Simulation summary

According to DFT-PBEsol, Mg4Cd4S4TeSe3 in I4/mmm (remark: doubtful: the cell and its end members may not have kept one structure) has an excess enthalpy over a mechanical mixture of P4/mmm MgCdSSe and P4/mmm MgCdSTe of 7.030 meV atom⁻¹.
At the DFT-HSE06 level, Mg2Cd2S2TeSe in P4/mmm shows an excess enthalpy over a mechanical mixture of P4/mmm MgCdSSe and P4/mmm MgCdSTe of 16.72 meV atom⁻¹.